Formula	Space group	System	Method	Result
In2AlP3	P3m1	+2% biaxial strain in the (11-20) plane	PBE	a-axis length 4.153 Å; c lattice constant 10.27 Å; crystal density 3.846 g/cm³; mean nearest-neighbour (NN) spacing 2.492 Å; min. In–1NN distance 2.557 Å; maximum distance from In to its first-shell neighbors 2.625 Å
α-Sn	-	uniaxially strained by -1.5% along [111]	PBE+D3(BJ)+SOC	D(E) averaged from about 0.2 eV below to about 0.2 eV above EF 0.065 states/eV per atom